Simulation summary

* tetragonal CaO$_{9}$V$_{4}$ (P4/n, no. 85): HSE06 largest atomic moment 0.69 μB, magnetisation 0.00 T, lead of parallel spins over the best other order -8 meV per magnetic atom
* Ca2Au3Ga6 (P-62m): r2SCAN density 8.18 g/cm³, energy above competing phases 10 meV/atom, cohesive energy 3.39 eV/atom, states at Fermi level 0.32 per eV per atom
* orthorhombic FeO$_{3}$Sb (Pnma, no. 62), (010)-oriented surface: r²SCAN+U (remark: perhaps lowered by a distortion) surface energy 0.4 J/m2
* orthorhombic B$_{2}$MgO$_{4}$ (Pbcn, no. 60): diffusion Monte Carlo on cohesion (with LDA's fixed nodes, against r²SCAN+rVV10) correction by diffusion Monte Carlo to the cohesive energy -0.16 eV per atom
* Nb6PtIn (Pm-3): PBEsol+DMFT at 600 K with a fixed double counting magnetic ions' share of the states at the poorer edge of the gap by DMFT, taken as 0 if there is no gap or a wide band sets it 0.00 %
* CsCrF4 (P-62m), (20-21) surface: r²SCAN+U surface energy 0.5 J/m2
* tetragonal CuGa$_{3}$P$_{2}$Se$_{2}$ (P$\bar{4}$m2, no. 115): r2SCAN (remark: the crystal is unstable) energy to give off solid Se 0.85 eV per Se atom
* triclinic CuO$_{8}$W$_{2}$Zn (P$\bar{1}$, no. 2): r²SCAN+U volume 11 Å³/atom
* tetragonal BaCu$_{2}$O$_{8}$V$_{2}$ (I$\bar{4}$2d, no. 122): r²SCAN+U magnetic moment 0.0 μB/atom
* hexagonal Te$_{4}$Ti$_{3}$ (P6$_{3}$/m, no. 176), (21$\bar{3}$1)-oriented surface: r2SCAN work function 4.2 eV
* Mg2TeSe (R3m): AFQMC on cohesion (against r²SCAN) correction by AFQMC to the cohesive energy 0.01 eV per atom
* FeCo3 (Fm-3m), double counting: fixed, bands: r2scan, kelvin: 600: r²SCAN+DMFT at 600 K with a fixed double counting magnetic ions' share of the states at the poorer edge of the gap by DMFT, taken as 0 if there is no gap or a wide band sets it 0.00 %, mean lasting moment of the Fe atoms by DMFT 2.22 μB